First-principles data

Q: What does OFR2 give for hexagonal ZrNiAgAl (P-6m2, #187)?
A: The density of states within about 0.2 eV of the Fermi level is 0.546 states/eV per atom.

Task: estimate the PET-OMAD-S+D3(BJ) (machine-learned potential) result for Y2H2Te3Se (Pm) (remark: doubtful: it relaxed to a cell whose proportions differ from the given one's by over 8%).
Answer: formation energy -0.8 eV/atom

Task: estimate the GGA-PBEsol result for AlB2-type ScB2.
Answer: formation energy -0.9 eV/atom
As measured, ScB2 (P6/mmm) has a formation enthalpy of -307 kJ/mol (AlB2 type, solution calorimetry).

Q: What does optB88-vdW give for ZnCdCl4 (P2221)?
A: The hole mass (harmonic mean over directions) is 1.253 m_e.

Task: estimate the QSGW result for MgSnO3 (R-3c).
Answer: theoretical smallest direct gap 5.339 eV

Task: estimate the GGA-PBEsol result for hexagonal ScNiSi (P-62m, #189).
Answer: bulk modulus 146 GPa

Task: estimate the GGA-PBEsol result for monoclinic In5N3As2 (C2, #5).
Answer: formation energy 0.0 eV/atom

Task: estimate the GGA-PBEsol result for SrMgAg2In2 (P-3m1) (+1.5% shear strain between [1-100] and [0001]).
Answer: lowest optical phonon at the zone centre (negative if imaginary) 51.48 cm⁻¹